Computed values

- amorphous HfO<sub>2</sub>/amorphous InGaZnO<sub>4</sub> heterostructure, Ga atom (bonded to 5 O at 1.88 to 2.05 Å; 2.4 Å from the defect's centre; 2.6 Å into the amorphous InGaZnO4 from the interface) at an O vacancy (charge +2; 0.9 Å into the amorphous InGaZnO4 from the interface) in a stack: HSE06 ΔSCF (remark: atoms' shifts narrowly missed their lab check; one small model of the interface; includes a wider rearrangement of the stack) Ga 2p binding energy shift relative to the average inside the defect-free amorphous InGaZnO<sub>4</sub> 0.42 eV
- In-Ga-Zn oxide (amorphous, 5:1:6 metal atomic ratio), Ga atom (neighbours O at 1.82, 1.86, 1.87 and 1.91 Å; nearest metal In at 3.00 Å), defect-free, quenched sample 7: r²SCAN ΔSCF (remark: not checked against measurements; a learned potential made the glass) Ga 2p core-level shift (CLS) from the mean Ga binding energy in the pristine film 0.20 eV
- β-Ga<sub>2</sub>O<sub>3</sub>, complex formed by a carbon-on-oxygen substitution and a titanium-on-gallium substitution (CO–TiGa), charge -1, on the O site with 4 Ga at 1.87 to 2.07 Å and the Ga site with 6 O at 1.94 to 2.07 Å, atom: Ga with 5 O at 1.94 to 2.35 Å and 1 C at 1.95 Å, 2.0 Å from the defect: PBEsol ΔSCF on r²SCAN geometries (remark: such values missed their lab check, which had only other elements) Ga 2p XPS chemical shift vs. the equivalent site in the defect-free crystal -0.91 eV, Ga 2p core-level binding energy shift relative to the average over Ga sites in the perfect crystal -0.97 eV
- In-Ga-Zn oxide (amorphous, 4:1:1 metal atomic ratio), Ga atom (neighbours O at 1.84, 1.90, 2.01, 2.03 and 2.03 Å; nearest metal Zn at 2.81 Å), defect-free, quenched sample 6: r²SCAN ΔSCF (remark: not checked against measurements; a learned potential made the glass) Ga 2p core-level shift (CLS) from the mean Ga binding energy in the pristine film 0.08 eV
- In-Ga-Zn oxide (amorphous, 2:3:1 metal atomic ratio), metal with a share of the trapped electrons at an O vacancy (charge 0): r²SCAN ΔSCF (remark: not checked against measurements; a learned potential made the glass; some sites include a lasting rearrangement of the glass) Ga 2p ⟨ΔE<sub>b</sub>⟩ over 32 Ga sites (zero at the mean Ga binding energy of the film without defects) -0.35 eV, Ga 2p binding energy minus its mean value in the defect-free film (minimum over 32 Ga sites) -1.04 eV, highest Ga 2p core-level shift among 32 Ga sites, relative to the mean Ga 2p binding energy of the defect-free film 0.10 eV, Ga 2p XPS BE shift variability between sites where the probed atom is Ga (1 SD, n = 32) 0.29 eV, mean Ga 2p core-level binding-energy shift over the 29 sites bonded to 3 O (relative to the Ga mean in the defect-free film) -0.34 eV, mean Ga 2p core-level binding-energy shift over the 3 sites bonded to 4 O (relative to the Ga mean in the defect-free film) -0.44 eV
- amorphous indium-gallium oxide (1:5 In:Ga), Ga atom (with a share of the trapped electrons; neighbours O at 1.96, 2.00 and 2.15 Å; nearest metal In at 2.96 Å; 3.25 Å from the defect) at an O vacancy holding one H (charge -1; as H on metal; the missing O was bonded to 3 Ga; nearest metals Ga at 2.0 Å, Ga at 2.2 Å, Ga at 2.2 Å, Ga at 3.4 Å and In at 3.5 Å): r²SCAN ΔSCF (remark: not checked against measurements; a learned potential made the glass; it may ionize in a larger cell; metals trap two of the electrons, and in HSE06 such forms are almost never as stable as charge +1; without the cell's charged background, about 0.2 eV higher per unit of positive charge) Ga 2p core-level shift (CLS) from the mean Ga binding energy in the pristine film -0.85 eV
- amorphous In-Ga oxide (In:Ga = 2:1), Ga atom (with a share of the trapped electrons; neighbours O at 1.93, 1.93, 2.01 and 2.05 Å; nearest metal In at 2.86 Å; 1.86 Å from the defect) at an O vacancy (charge 0; the missing O was bonded to 1 In and 2 Ga; nearest metals In at 1.5 Å, Ga at 1.9 Å, In at 3.2 Å, Ga at 3.2 Å and Ga at 3.4 Å): r²SCAN ΔSCF (remark: not checked against measurements; a learned potential made the glass; includes a lasting rearrangement of the glass) Ga 2p core-level shift (CLS) from the mean Ga binding energy in the pristine film -0.43 eV
- amorphous indium-gallium oxide (1:2 In:Ga), Ga atom (with a share of the trapped electrons; neighbours O at 1.86, 1.91 and 2.28 Å; H at 1.79 Å; nearest metal Ga at 2.47 Å; 1.38 Å from the defect) at an O vacancy holding one H (charge -1; as H on metal; the missing O was bonded to 2 Ga; nearest metals Ga at 1.4 Å, Ga at 1.7 Å, Ga at 2.6 Å, In at 2.9 Å and In at 3.5 Å): HSE06 ΔSCF on r²SCAN geometries (remark: not checked against measurements; a learned potential made the glass; metals trap two of the electrons, and in HSE06 such forms are almost never as stable as charge +1; without the cell's charged background, about 0.2 eV higher per unit of positive charge) Ga 2p core-level shift (CLS) from the mean Ga binding energy in the pristine film -0.61 eV
- amorphous gallium-zinc oxide (5:1 Ga:Zn), Ga atom (neighbours O at 1.75, 1.81, 1.96 and 2.07 Å; nearest metal Ga at 3.02 Å; 2.22 Å from the defect) at an O vacancy (charge +2; the missing O was bonded to 2 Ga and 2 Zn; nearest metals Ga at 2.2 Å, Ga at 2.4 Å, Zn at 2.5 Å, Zn at 2.8 Å and Ga at 3.4 Å): HSE06 ΔSCF on r²SCAN geometries (remark: not checked against measurements; a learned potential made the glass; without the cell's charged background, about 0.2 eV higher per unit of positive charge) Ga 2p core-level shift (CLS) from the mean Ga binding energy in the pristine film 0.88 eV
- amorphous In-Ga-Zn oxide (In:Ga:Zn = 1:1:2), Ga atom (neighbours O at 1.87, 1.89, 1.91 and 2.17 Å; H at 1.69 Å; nearest metal Zn at 2.93 Å; 1.69 Å from the defect) at an O vacancy with one H 2.4 Å away (charge -1; as H on metal; the missing O was bonded to 1 In, 1 Ga and 2 Zn; the metals nearest to the vacant site are Zn at 1.5 Å, Zn at 1.6 Å, In at 2.0 Å, Ga at 3.0 Å and Ga at 3.6 Å): LAK ΔSCF on r²SCAN geometries (remark: not checked against measurements; a learned potential made the glass; it may ionize in a larger cell; metals trap two of the electrons, and in HSE06 such forms are almost never as stable as charge +1; includes a lasting rearrangement of the glass; without the cell's charged background, about 0.2 eV higher per unit of positive charge) Ga 2p core-level shift (CLS) from the mean Ga binding energy in the pristine film -0.25 eV
- wurtzite GaN (space group P63mc), Ca on Ga's site next to interstitial Ga, charge 0, atom: Ga with 3 N at 1.90 to 2.17 Å and 5 Ga at 2.21 to 2.68 Å, part of the defect: HSE06 ΔSCF on r²SCAN geometries (remark: such values missed their lab check, which had only other elements) Ga 2p binding energy shift with respect to the pristine bulk 0.00 eV
- amorphous gallium-zinc oxide (1:2 Ga:Zn), Ga atom (with a share of the trapped electrons; neighbours O at 1.87, 1.91 and 1.98 Å; nearest metal Zn at 2.37 Å; 2.91 Å from the defect) at interstitial H (charge -1; as a hydroxyl; nearest metals Zn at 2.3 Å, Zn at 2.4 Å, Zn at 2.4 Å, Zn at 2.7 Å and Ga at 2.9 Å): LAK ΔSCF on r²SCAN geometries (remark: not checked against measurements; a learned potential made the glass; it may ionize in a larger cell; metals trap two of the electrons, and in HSE06 such forms are almost never as stable as charge +1; includes a lasting rearrangement of the glass; without the cell's charged background, about 0.2 eV higher per unit of positive charge) Ga 2p core-level shift (CLS) from the mean Ga binding energy in the pristine film -0.92 eV
- In-Ga-Zn oxide (amorphous, 2:1:1 metal atomic ratio), Ga atom (with a share of the trapped electrons; neighbours O at 1.85, 1.85 and 1.99 Å; nearest metal Ga at 2.41 Å; 1.76 Å from the defect) at an O vacancy with one H 2.2 Å away (charge -1; as H on metal; the missing O was bonded to 1 In and 2 Ga; the metals nearest to the vacant site are Ga at 1.0 Å, Ga at 1.8 Å, In at 2.7 Å, In at 3.0 Å and Zn at 3.4 Å): LAK ΔSCF on r²SCAN geometries (remark: not checked against measurements; a learned potential made the glass; metals trap two of the electrons, and in HSE06 such forms are almost never as stable as charge +1; without the cell's charged background, about 0.2 eV higher per unit of positive charge) Ga 2p core-level shift (CLS) from the mean Ga binding energy in the pristine film -0.57 eV
- amorphous Ga-Zn oxide (Ga:Zn = 1:5), Ga atom (with a share of the trapped electrons; neighbours O at 1.86, 1.90 and 1.91 Å; nearest metal Zn at 2.40 Å; 1.45 Å from the defect) at an O vacancy (charge 0; the missing O was bonded to 1 Ga and 3 Zn; nearest metals Ga at 1.4 Å, Zn at 1.7 Å, Zn at 2.0 Å, Zn at 2.3 Å and Zn at 3.4 Å): HSE06 ΔSCF on r²SCAN geometries (remark: not checked against measurements; a learned potential made the glass) Ga 2p core-level shift (CLS) from the mean Ga binding energy in the pristine film -0.66 eV
- In-Ga-Zn oxide (amorphous, 1:4:1 metal atomic ratio), Ga atom (neighbours O at 1.83, 1.84, 1.85 and 1.89 Å; nearest metal Zn at 3.24 Å), defect-free, quenched sample 3: LAK ΔSCF on r²SCAN geometries (remark: not checked against measurements; a learned potential made the glass) Ga 2p core-level shift (CLS) from the mean Ga binding energy in the pristine film -0.03 eV
- amorphous Ga-Zn oxide (Ga:Zn = 1:1), Ga atom (with a share of the trapped electrons; neighbours O at 1.85, 1.99 and 2.05 Å; nearest metal Zn at 2.36 Å; 2.46 Å from the defect) at interstitial H (charge -1; as a hydroxyl; nearest metals Ga at 2.5 Å, Ga at 2.6 Å, Zn at 2.6 Å, Zn at 2.9 Å and Zn at 3.4 Å): HSE06 ΔSCF on r²SCAN geometries (remark: not checked against measurements; a learned potential made the glass; metals trap two of the electrons; includes a lasting rearrangement of the glass; without the cell's charged background, about 0.2 eV higher per unit of positive charge) Ga 2p core-level shift (CLS) from the mean Ga binding energy in the pristine film -0.80 eV
- In-Ga-Zn oxide (amorphous, 5:1:3 metal atomic ratio), Ga atom (neighbours O at 1.84, 1.89, 1.93 and 2.20 Å; H at 1.63 Å; nearest metal Zn at 2.89 Å; 1.63 Å from the defect) at an O vacancy holding two H (charge 0; as two H on metals; the missing O was bonded to 2 In, 1 Ga and 1 Zn; nearest metals Zn at 2.1 Å, Ga at 2.1 Å, In at 2.2 Å, In at 2.3 Å and In at 3.4 Å): LAK ΔSCF on r²SCAN geometries (remark: not checked against measurements; a learned potential made the glass) Ga 2p core-level shift (CLS) from the mean Ga binding energy in the pristine film -0.29 eV
- amorphous Al<sub>2</sub>O<sub>3</sub>/amorphous InGaZnO<sub>4</sub> heterostructure, Ga atom (bonded to 4 O at 1.78 to 1.96 Å; bonded to the added O; 5.4 Å into the amorphous InGaZnO4 from the interface) at interstitial O (charge +1; spin moment 1 μB; 5.5 Å into the amorphous InGaZnO4 from the interface) in a stack: HSE06 ΔSCF (remark: atoms' shifts narrowly missed their lab check; one small model of the interface; the mean of any spin-split line; includes a wider rearrangement of the stack) Ga 2p binding energy shift relative to the average inside the defect-free amorphous InGaZnO<sub>4</sub> 0.52 eV
- amorphous gallium-zinc oxide (2:1 Ga:Zn), Ga atom (neighbours O at 1.82, 1.84, 1.90 and 1.94 Å; nearest metal Zn at 2.84 Å; 3.3 Å from the defect) at interstitial H (charge +1; as a hydroxyl; nearest metals Ga at 2.3 Å, Ga at 2.6 Å, Ga at 2.7 Å, Ga at 3.1 Å and Ga at 3.3 Å): r²SCAN ΔSCF (remark: not checked against measurements; a learned potential made the glass; includes a lasting rearrangement of the glass; without the cell's charged background, about 0.2 eV higher per unit of positive charge) Ga 2p core-level shift (CLS) from the mean Ga binding energy in the pristine film 0.26 eV
- amorphous InGaZnO<sub>4</sub> quenched at 270 K/ps, Ga atom (neighbours O at 1.87, 1.87 and 1.91 Å; H at 1.51 Å; nearest metal In at 2.96 Å; 1.51 Å from the defect) at an O vacancy with one H 4.0 Å away (charge -1; as H on metal; the missing O was bonded to 2 In and 1 Ga; the metals nearest to the vacant site are Zn at 1.7 Å, In at 2.0 Å, In at 2.5 Å, Zn at 3.0 Å and Ga at 3.5 Å): r²SCAN ΔSCF (remark: not checked against measurements; a learned potential made the glass; it may ionize in a larger cell; metals trap two of the electrons, and in HSE06 such forms are almost never as stable as charge +1; without the cell's charged background, about 0.2 eV higher per unit of positive charge) Ga 2p core-level shift (CLS) from the mean Ga binding energy in the pristine film -0.16 eV
- monoclinic ZrO<sub>2</sub> (space group P2<sub>1</sub>/c), complex formed by a gallium-on-zirconium substitution and a strontium-on-zirconium substitution (GaZr–SrZr), charge -3, atom: Ga with 6 O at 1.87 to 2.24 Å, part of the defect: r²SCAN ΔSCF (remark: such values missed their lab check, which had only other elements) Ga 2p core-level binding energy shift relative to substitutional Ga on the Zr site in charge state -1 -0.51 eV, initial-state Ga 2p binding-energy shift with respect to the Ga_Zr defect with charge -1 -0.51 eV, final-state contribution to the Ga 2p core-level shift relative to Ga on the Zr site in charge state -1 0.00 eV
- amorphous In-Ga-Zn oxide (In:Ga:Zn = 3:2:1), Ga atom (with a share of the trapped electrons; neighbours O at 1.85, 1.90 and 1.95 Å; nearest metal Ga at 2.44 Å; 1.77 Å from the defect) at an O vacancy (charge 0; the missing O was bonded to 2 In and 2 Ga; nearest metals Ga at 1.7 Å, Ga at 1.8 Å, In at 2.0 Å, In at 2.4 Å and In at 3.5 Å): HSE06 ΔSCF on r²SCAN geometries (remark: not checked against measurements; a learned potential made the glass; includes a lasting rearrangement of the glass) Ga 2p core-level shift (CLS) from the mean Ga binding energy in the pristine film -0.03 eV
- amorphous Al<sub>2</sub>O<sub>3</sub> on (-201) β-Ga<sub>2</sub>O<sub>3</sub>, Ga atom (bonded to 5 O at 1.90 to 2.04 Å; 2.2 Å from the defect's centre; 2.3 Å into the β-Ga2O3 from the interface) at an O vacancy (charge +2; 0.8 Å into the β-Ga2O3 from the interface) in a stack: r²SCAN ΔSCF on HSE06 geometries (remark: atoms' shifts narrowly missed their lab check; one small model of the interface; the glass has partly ordered; includes a wider rearrangement of the stack) E<sub>B</sub> shift of Ga 2p referenced to the mean line in β-Ga<sub>2</sub>O<sub>3</sub> without the defect 0.85 eV
- In-Ga-Zn oxide (amorphous, 1:3:2 metal atomic ratio), Ga atom (neighbours O at 1.82, 1.86 and 1.93 Å; H at 1.55 Å; nearest metal Ga at 3.20 Å; 1.55 Å from the defect) at an O vacancy with one H 3.9 Å away (charge -1; as H on metal; the missing O was bonded to 2 Ga and 1 Zn; the metals nearest to the vacant site are Zn at 1.2 Å, Ga at 1.8 Å, Ga at 2.2 Å, Zn at 3.1 Å and Zn at 3.6 Å): LAK ΔSCF on r²SCAN geometries (remark: not checked against measurements; a learned potential made the glass; metals trap two of the electrons, and in HSE06 such forms are almost never as stable as charge +1; includes a lasting rearrangement of the glass; without the cell's charged background, about 0.2 eV higher per unit of positive charge) Ga 2p core-level shift (CLS) from the mean Ga binding energy in the pristine film -0.39 eV